{"compound": "amorphous indium gallium zinc oxide with an atomic ratio of In:Ga:Zn = 10:1:1", "system": "O atom (bonded to 3 In; 2.74 Å from the defect) at an O vacancy (charge +2; the missing O was bonded to 4 In; nearest metals In at 2.1 Å, In at 2.4 Å, In at 2.4 Å, In at 2.7 Å and In at 3.6 Å)", "method": "r²SCAN", "remark": "such values missed their lab check; a learned potential made the glass", "¹⁷O quadrupolar coupling constant C_Q [MHz]": 4.06, "EFG tensor asymmetry": 0.55}
{"compound": "non-crystalline Ga-Zn oxide of metal composition Ga:Zn = 5:1", "system": "O atom (bonded to 3 Ga and 1 Zn; to 2 Ga and 1 Zn without the defect; 3.51 Å from the defect) at interstitial H (charge -1; as a hydroxyl; nearest metals Ga at 2.4 Å, Ga at 2.5 Å, Ga at 2.9 Å, Ga at 3.0 Å and Ga at 3.2 Å)", "method": "HSE06 on r2SCAN geometries", "remark": "such values missed their lab check; a learned potential made the glass; metals trap two of the electrons; includes a lasting rearrangement of the glass", "¹⁷O quadrupolar coupling constant C_Q [MHz]": -2.77}
{"compound": "amorphous Ga-Zn oxide (Ga:Zn = 1:5)", "system": "O atom (bonded to 1 Ga and 2 Zn; 3.19 Å from the defect) at an O vacancy (charge 0; the missing O was bonded to 1 Ga and 3 Zn; nearest metals Zn at 1.6 Å, Ga at 1.6 Å, Zn at 2.4 Å, Zn at 2.4 Å and Ga at 3.2 Å)", "method": "LAK on r2SCAN geometries", "remark": "such values missed their lab check; a learned potential made the glass", "¹⁷O quadrupolar coupling constant C_Q [MHz]": 3.84}
{"compound": "non-crystalline In-Ga oxide of metal composition In:Ga = 1:2", "system": "O atom (bonded to 2 In and 1 Ga; 3.66 Å from the defect) at an O vacancy holding two H (charge +2; as one H on metal and a hydroxyl; the missing O was bonded to 2 In and 1 Ga; nearest metals Ga at 1.9 Å, In at 2.3 Å, In at 2.4 Å, In at 3.4 Å and Ga at 3.5 Å)", "method": "r²SCAN", "remark": "such values missed their lab check; a learned potential made the glass; includes a lasting rearrangement of the glass", "¹⁷O quadrupolar coupling constant C_Q [MHz]": 5.65, "EFG tensor asymmetry": 0.51}
{"compound": "amorphous In-Zn oxide (In:Zn = 1:2)", "system": "O atom (neighbours Zn at 1.91 Å (which has 4 O), Zn at 1.93 Å (4 O), In at 2.15 Å (5 O); 3.14 Å from the defect) at an O vacancy (charge +2; the missing O was bonded to 1 In and 3 Zn; nearest metals Zn at 2.5 Å, In at 2.8 Å, Zn at 2.9 Å, Zn at 3.0 Å and Zn at 3.1 Å)", "method": "LAK on r2SCAN geometries", "remark": "such values missed their lab check; a learned potential made the glass", "¹⁷O quadrupolar coupling constant C_Q [MHz]": 4.95, "EFG tensor asymmetry": 0.56}
{"compound": "non-crystalline In-Ga oxide of metal composition In:Ga = 1:5", "system": "O atom (bonded to 2 In and 1 Ga; 3.23 Å from the defect) at interstitial H (charge +1; as a hydroxyl; nearest metals Ga at 2.3 Å, Ga at 2.6 Å, Ga at 2.8 Å, Ga at 2.8 Å and Ga at 2.8 Å)", "method": "r²SCAN", "remark": "such values missed their lab check; a learned potential made the glass; the sign means little, as η is near 1", "¹⁷O quadrupolar coupling constant C_Q [MHz]": 4.53, "EFG tensor asymmetry": 0.91}
{"compound": "amorphous In-Ga oxide (In:Ga = 3:1)", "system": "O atom (bonded to 1 In and 2 Ga at 1.84 to 2.12 Å), defect-free, quenched sample 5", "method": "LAK on r2SCAN geometries", "remark": "such values missed their lab check; a learned potential made the glass", "¹⁷O quadrupolar coupling constant C_Q [MHz]": 5.02}
{"compound": "amorphous indium gallium zinc oxide with an atomic ratio of In:Ga:Zn = 2:3:1", "system": "O atom (bonded to 2 In and 1 Zn; 3.47 Å from the defect) at interstitial H (charge +1; as a hydroxyl; nearest metals Zn at 2.3 Å, Ga at 2.6 Å, In at 2.6 Å, In at 2.7 Å and Ga at 2.9 Å)", "method": "LAK on r2SCAN geometries", "remark": "such values missed their lab check; a learned potential made the glass", "¹⁷O quadrupolar coupling constant C_Q [MHz]": -2.29}
{"compound": "amorphous indium gallium zinc oxide with an atomic ratio of In:Ga:Zn = 2:1:3", "system": "O atom (bonded to 1 In, 1 Ga and 1 Zn; 2.66 Å from the defect) at interstitial H (charge -1; as H on metal; nearest metals Zn at 1.7 Å, Zn at 1.8 Å, Zn at 1.9 Å, Ga at 3.5 Å and In at 3.5 Å)", "method": "LAK on r2SCAN geometries", "remark": "such values missed their lab check; a learned potential made the glass; usually not the lowest form at this charge; includes a lasting rearrangement of the glass", "¹⁷O quadrupolar coupling constant C_Q [MHz]": 4.74}
{"compound": "amorphous indium gallium zinc oxide with an atomic ratio of In:Ga:Zn = 3:1:2", "system": "O atom (bonded to 1 Ga and 3 Zn; 3.80 Å from the defect) at interstitial H (charge +1; as a hydroxyl; nearest metals Zn at 2.5 Å, In at 2.5 Å, In at 2.8 Å, In at 2.9 Å and Ga at 2.9 Å)", "method": "LAK on r2SCAN geometries", "remark": "such values missed their lab check; a learned potential made the glass", "¹⁷O quadrupolar coupling constant C_Q [MHz]": -3.05}
{"compound": "amorphous In-Zn oxide (In:Zn = 1:1)", "system": "O atom (bonded to 2 In and 1 Zn; to 2 In and 2 Zn without the defect; 3.47 Å from the defect) at an O vacancy with one H 2.0 Å away (charge -1; as H on metal; the missing O was bonded to 1 In and 3 Zn; the metals nearest to the vacant site are In at 1.6 Å, Zn at 1.9 Å, Zn at 2.1 Å, Zn at 2.6 Å and Zn at 3.3 Å)", "method": "r²SCAN", "remark": "such values missed their lab check; a learned potential made the glass; it may ionize in a larger cell; metals trap two of the electrons, and in HSE06 such forms are almost never as stable as charge +1", "¹⁷O quadrupolar coupling constant C_Q [MHz]": 4.50, "EFG tensor asymmetry": 0.67}
{"compound": "non-crystalline In-Zn oxide of metal composition In:Zn = 2:1", "system": "O atom (bonded to 3 In and 1 Zn; 2.85 Å from the defect) at interstitial H (charge -1; as a hydroxyl; nearest metals Zn at 2.5 Å, In at 2.6 Å, In at 2.6 Å, Zn at 2.7 Å and In at 2.9 Å)", "method": "r²SCAN", "remark": "such values missed their lab check; a learned potential made the glass; it may ionize in a larger cell; metals trap two of the electrons, and in HSE06 such forms are almost never as stable as charge +1; includes a lasting rearrangement of the glass", "¹⁷O quadrupolar coupling constant C_Q [MHz]": -2.93, "EFG tensor asymmetry": 0.61}
{"compound": "amorphous indium gallium zinc oxide with an atomic ratio of In:Ga:Zn = 2:1:1", "system": "O atom (bonded to 3 In and 1 Zn; 3.29 Å from the defect) at an O vacancy with one H 2.6 Å away (charge -1; as H on metal; the missing O was bonded to 1 In, 1 Ga and 2 Zn; the metals nearest to the vacant site are Ga at 1.6 Å, In at 1.7 Å, Zn at 2.2 Å, Zn at 2.3 Å and Zn at 3.6 Å)", "method": "LAK on r2SCAN geometries", "remark": "such values missed their lab check; a learned potential made the glass; metals trap two of the electrons, and in HSE06 such forms are almost never as stable as charge +1", "¹⁷O quadrupolar coupling constant C_Q [MHz]": -2.25}
{"compound": "amorphous indium gallium zinc oxide with an atomic ratio of In:Ga:Zn = 1:3:2", "system": "O atom (bonded to 1 In and 2 Zn; 3.46 Å from the defect) at interstitial H (charge -1; as a hydroxyl; nearest metals Zn at 2.6 Å, Zn at 2.7 Å, Ga at 2.7 Å, In at 2.8 Å and Ga at 2.9 Å)", "method": "HSE06 on r2SCAN geometries", "remark": "such values missed their lab check; a learned potential made the glass; metals trap two of the electrons, and in HSE06 such forms are almost never as stable as charge +1", "¹⁷O quadrupolar coupling constant C_Q [MHz]": 5.20}
{"compound": "amorphous InGaZnO4 (cooled at 3 K/ps)", "system": "O atom (bonded to 3 In and 1 Zn; 3.38 Å from the defect) at an O vacancy (charge 0; the missing O was bonded to 1 In, 1 Ga and 1 Zn; nearest metals Zn at 1.5 Å, In at 1.6 Å, Ga at 2.6 Å, Ga at 3.3 Å and In at 3.7 Å)", "method": "r²SCAN", "remark": "such values missed their lab check; a learned potential made the glass", "¹⁷O quadrupolar coupling constant C_Q [MHz]": -2.18, "EFG tensor asymmetry": 0.64}
{"compound": "non-crystalline Ga-Zn oxide of metal composition Ga:Zn = 2:1", "system": "O atom (bonded to 2 Ga and 1 Zn; 3.82 Å from the defect) at an O vacancy holding two H (charge 0; as two H on metals; the missing O was bonded to 2 Ga and 1 Zn; nearest metals Ga at 1.7 Å, Ga at 1.9 Å, Zn at 2.0 Å, Zn at 3.0 Å and Ga at 3.1 Å)", "method": "LAK on r2SCAN geometries", "remark": "such values missed their lab check; a learned potential made the glass", "¹⁷O quadrupolar coupling constant C_Q [MHz]": 5.11}